DFT results

* tetragonal Y₂Co₂Se₅ in P-4m2: r²SCAN+rVV10 ΔHf -1.31 eV per atom
* orthorhombic ScGe₂ in Cmcm: r2SCAN meta-GGA ΔHf -0.57 eV per atom
* CaMoFe in P21/m: r2SCAN meta-GGA ΔHf 0.36 eV per atom
* monoclinic Ca₃Fe₂Pd₂As₄ in C2/m: r2SCAN meta-GGA largest atomic magnetic moment 2.96 μ_B, magnetization 0.00 T, magnitude of the spin polarisation of the Fermi-level density of states 0.00 %, energy change from FM to the most stable non-FM ordering -47 meV per magnetic atom
* Li5MgAl3TiF20 in Cmm2: QSGW calculated energy band gap 11.32 eV
* monoclinic NaFeCr₄S₈ in Cm: r2SCAN meta-GGA density ρ 3.42 g/cm^3, energy relative to competing phases 59 meV per atom, cohesive energy 4.06 eV per atom
* monoclinic CaMnTiN₃ in C2/m: r²SCAN+U density ρ 4.34 g/cm^3, energy relative to competing phases 9 meV per atom
* monoclinic BiGaZrO₅ in C2: r²SCAN+rVV10 ΔHf -2.51 eV per atom
* BaMgO2 in P3121: r2SCAN meta-GGA shear modulus G 43 GPa, Young's modulus (Y) 110 GPa
* trigonal Cu₅GaO₄ in P-3m1, ISPIN = 1: r2SCAN meta-GGA ΔHf -0.83 eV per atom
* orthorhombic NbMnSi in Pnma, (111) slab: r2SCAN meta-GGA workfunction 3.97 eV
* orthorhombic Pd₄Te in Fdd2: r2SCAN meta-GGA atomic volume 16.6 Å³ per atom
* rhombohedral SiI₃ in R-3: r2SCAN meta-GGA bulk modulus B 4 GPa
* rhombohedral TaMn in R-3m: r²SCAN+DMFT at 600 K with a fixed double counting, paramagnetic DMFT spectral gap in the paramagnetic state 0.0 eV, largest equal-time local moment along one axis in DMFT 2.14 μ_B, maximum persistent local moment μ_loc (one Cartesian component, paramagnetic DMFT) 0.76 μ_B
* monoclinic BiRuF₇ in C2/m: r²SCAN+rVV10 ΔHf -2.21 eV per atom
* rhombohedral Ca₂PbSnTeSe₃ in R3m: r²SCAN+rVV10 magnetization M 0.00 μB/atom
* triclinic Fe₄SnSe₃S₂ in P-1: r²SCAN+rVV10 atomic volume 21.8 Å³ per atom
* orthorhombic K₂CoO₃ in Cmcm: r2SCAN meta-GGA density ρ 2.86 g/cm^3, energy relative to competing phases 31 meV per atom, cohesive energy 3.96 eV per atom
* monoclinic BaIr₄B₄ in C2/m: the learned potential PET-MAD, at its own relaxed structure and not DFT's volume after relaxation with a machine learning potential 14.67 Å³ per atom, E_f (MLIP energies, MLIP-relaxed geometries) -0.441 eV per atom, ΔE_MLIP vs. competing phases (all phases MLIP-relaxed) 80 meV per atom
* Mg3VO4 in P2/m: HSE06 hybrid DFT ΔHf -2.72 eV per atom
* orthorhombic Sr₉La₆Al₆Tc₄O₃₅ in Immm: r2SCAN meta-GGA shear modulus G 96 GPa, Young's modulus (Y) 242 GPa
* cubic Ni₆MoO₈ in Fm-3m: r²SCAN+U magnetization M 0.13 μB/atom
* hexagonal MoF₄ in P6₃/m: r²SCAN+U+rVV10 ΔHf -2.66 eV per atom
* trigonal BiInWSe₅ in P3: r²SCAN+rVV10 calculated energy band gap 0.37 eV